Simulation summary

one Ga atom on a free-standing octahedral (1T) PtS2 monolayer missing one S atom from its upper face / r2SCAN+rVV10 (remark: this method missed its lab check; may not be converged) / saddle-point energy for permeation relative to the free atom -1.52 eV / energy relative to bulk Ga at the transition state for passing through 1.51 eV / ΔE_TS for passing through the sheet (ref. adatom on pristine sheet) 0.28 eV
Ta/1H-MoS2 monolayer with one upper-face S monovacancy (one Ta atom, no substrate) / HSE06+rVV10 on r2SCAN+rVV10 geometries (remark: the same calculation in r2SCAN+rVV10 missed its lab check) / saddle-point energy for permeation relative to the free atom -2.72 eV / ΔE_TS for passing through the sheet (ref. adatom on pristine sheet) 0.21 eV
single Ti atom on free-standing graphene with a six-atom vacancy (one ring removed) whose 6 edge atoms are each terminated by one H / RPBE on r2SCAN+rVV10 geometries (remark: the same calculation in r2SCAN+rVV10 missed its lab check) / saddle-point energy for permeation relative to the free atom -0.35 eV / ΔE_TS for passing through the sheet (ref. adatom on pristine sheet) 0.77 eV
Ir (single atom) / free-standing pristine 1L 1T-HfS2 / RPBE on r2SCAN+rVV10 geometries (remark: the same calculation in r2SCAN+rVV10 missed its lab check; may not be converged) / saddle-point energy for permeation relative to the free atom -2.17 eV
one W atom on free-standing pristine monolayer h-BN, at 2% biaxial tension / rev-vdW-DF2 on r2SCAN+rVV10 geometries (remark: the same calculation in r2SCAN+rVV10 missed its lab check; the top is a crossing of two electronic states) / saddle-point energy for permeation relative to the free atom 3.12 eV
one Na atom on free-standing graphene with a single C vacancy, at 2% biaxial tension / r2SCAN+rVV10 (remark: this method missed its lab check; the saddle is unconfirmed) / saddle-point energy for permeation relative to the free atom 2.68 eV / energy relative to bulk Na at the transition state for passing through 3.81 eV
one Al atom on suspended single-layer 1H-MoTe2 with two vertically aligned Te vacancies, one per face / r2SCAN+rVV10 (remark: this method missed its lab check; may not be converged) / saddle-point energy for permeation relative to the free atom -2.55 eV / energy relative to bulk Al at the transition state for passing through 1.18 eV / ΔE_TS for passing through the sheet (ref. adatom on pristine sheet) -1.09 eV
one Fe atom on a free-standing octahedral (1T) PtSe2 monolayer missing one Se atom from its upper face / RPBE on r2SCAN+rVV10 geometries (remark: the same calculation in r2SCAN+rVV10 missed its lab check; an electronic state is unsure) / saddle-point energy for permeation relative to the free atom -2.01 eV / ΔE_TS for passing through the sheet (ref. adatom on pristine sheet) -0.38 eV